First-principles data

compound, space group, case, method, remark, binding energy (positive if they attract) [eV]
Ru, P63/mmc, "Ti-S pair (Ti on Ru's site and S on Ru's site), 96-site supercell, 2.60 Å apart, on lattice sites 2.71 Å apart, sharing 2 host neighbours", r²SCAN, this method missed its lab check on indium's pairs in Cu and Ag, 0.199